## LaTiPt2Ga (space group I-4m2)
r2SCAN meta-GGA results
resistivity times mean free path, ρλ (along c): 55.24 10⁻¹⁶ Ω m²

## tetragonal NaRbK2OI2 (space group I4mm, #107)
SevenNet-l3i5 (machine-learned potential) results
elastic constant C44: 0.85 GPa
Poisson's ratio (Hill average): 0.380
longitudinal speed of sound in a polycrystal: 2.466 km/s
transverse speed of sound in a polycrystal: 1.083 km/s
elastic Debye temperature: 110.8 K

## AlBP2 (space group Pmn21)
GGA-PBEsol results
remark: without LO-TO splitting
highest zone-center phonon: 684 cm⁻¹

## cubic Li2MgIn (space group Fm-3m, #225)
HSE12s results
density of states within about 0.2 eV of the Fermi level: 0.267 states/eV per atom
mean Fermi velocity: 11.50 10⁵ m/s

## ZrTi2NbN4 (space group R3m)
GGA-PBEsol results
bulk modulus: 297 GPa

## cubic RbBaHgAs (space group F-43m, #216)
GGA-PBEsol results
remark: without LO-TO splitting
highest zone-center phonon: 104 cm⁻¹

## tetragonal Pb4CdTe5 (space group I4/mmm, #139)
GGA-PBEsol results
elastic constant C33: 120.9 GPa
elastic constant C44: 13.47 GPa
Poisson's ratio (Hill average): 0.264
longitudinal speed of sound in a polycrystal: 3.110 km/s
transverse speed of sound in a polycrystal: 1.761 km/s
elastic Debye temperature: 183.2 K

## Sr5AsP7 (space group Cm)
GGA-PBEsol results
remark: doubtful
mean electronic relative permittivity: 9.762
long-wavelength refractive index (mean over directions): 3.124

## GaAl3N4 (space group Amm2), -1% biaxial strain in the (001) plane
GGA-PBEsol results
lowest optical phonon at the zone centre (negative if imaginary): 164.6 cm⁻¹
mean lattice thermal conductivity at 300 K: 130.0 W/(m K)
mean lattice thermal conductivity at 300 K with a single isotope of each element: 136.0 W/(m K)

## NaYOsH6 (space group F-43m), at 12 GPa
r2SCAN meta-GGA results
static dielectric constant: 9.6

## InAlN2 (space group R-3m), at 6 GPa
r2SCAN meta-GGA results
volume: 10.2 Å³ per atom

## In4NAs2P (space group R3m)
HSE06 hybrid DFT results
density of states within about 0.2 eV of the Fermi level: 0.053 states/eV per atom